formula & space group & case & functional & remark & computed band gap [eV] \\
\hline
hexagonal SSeTi & P63mc & in the SnSSe lattice & HSE06+D3(BJ) & - & 0.90 \\
B2PBi & R3m & on the lattice of B2PSb & PBEsol & - & 0.00 \\
ZrRu2Sn & Fm-3m & +0.5% biaxial strain in the (001) plane & r2SCAN & - & 0.00 \\
monoclinic N2OS3 & Cc & pressure: 4 GPa & DD-r2SCANH & - & 3.51 \\
tetragonal CaFe2Si2 & I4/mmm & uniaxial [100] strain of +1% & HSE12 & - & 0.00 \\
tetragonal AlCuTi & P4/nmm & in the VCuAl lattice & HSE06 & - & 0.00 \\
hexagonal CoGeTi & P63/mmc & - & LDA & - & 0.00 \\
hexagonal AlAu2Ta & P63/mmc & - & vdW-DF2 & - & 0.00 \\
orthorhombic AgGaHg2S2Se2 & Fmm2 & - & TPSSh & - & 0.65 \\
Mo2Ni & I4/mcm & on the lattice of Ta2Ni & HSE06 & - & 0.00 \\
trigonal Mo2NiRu3 & P3m1 & under +2.25% shear between [11-20] and [1-100] & HSE06 & - & 0.00 \\
tetragonal NbO4Sr2 & I4/mmm & - & LDA & - & 0.00 \\
trigonal LaSb2SrZn2 & P-3m1 & in the SrLaCu2Sb2 lattice & HSE06 & - & 0.00 \\
hexagonal CoSiV & P63mc & - & PBEsol & - & 0.00 \\
SrCaS2O8 & R-3 & - & RS-DDH & - & 10.08 \\
Na2HgSnS4 & I-4 & - & HSE06 & - & 2.60 \\
tetragonal AlBaGaSe4 & P4/nbm & (001) biaxial strain, ε = +0.75% & HSE06 & - & 2.91 \\
orthorhombic Mg4MnSe2Te3 & Imm2 & - & LDA & not the ground state & 0.70 \\
trigonal CdLiNaO2 & P3m1 & - & optB86b-vdW & - & 1.01 \\
hexagonal SnSrZn & P63/mmc & - & HSE06 & - & 0.00 \\
GaBP2 & P3m1 & +2% uniaxial strain along [1-100] & WC & - & 0.26 \\
Rb5AuO2Te & P4/mmm & on the lattice of Rb5AgO2Te & WC & - & 1.36 \\
InAl3P4 & P-43m & on the lattice of InAl3As4 & DD-RSH-CAM & - & 2.40 \\
monoclinic Mg4Se3Te & Cm & uniaxial [010] strain of +0.5% & HSE06 & - & 2.95 \\